Computed values

ZnAlPSe in #160 | r²SCAN | second-order elastic constant C13 41.24 GPa | second-order elastic constant C33 151.6 GPa | second-order elastic constant C44 35.68 GPa | Poisson's ratio from the Hill-averaged bulk and shear moduli 0.276 | longitudinal sound velocity vl (polycrystalline) 5.812 km s⁻¹ | aggregate shear-wave velocity VS 3.235 km s⁻¹
Gd₂NBi in #129 | GGA-PBEsol | second-order elastic constant C13 23.95 GPa | second-order elastic constant C33 130.7 GPa | second-order elastic constant C44 19.60 GPa | highest spin moment of any atom 6.902 μB | Poisson's ratio from the Hill-averaged bulk and shear moduli 0.301 | longitudinal sound velocity vl (polycrystalline) 3.489 km s⁻¹